Simulation summary

- LaCuO2 [C2/m]: r2SCANh calculated band gap 3.59 eV
- A15 V3Au [Pm-3n], +2.4% biaxial strain in the (001) plane: HSE06 calculated band gap 0.00 eV [experimental value: unstrained V3Au (A15, Pm-3n): band gap 0 eV (a metal, no gap)]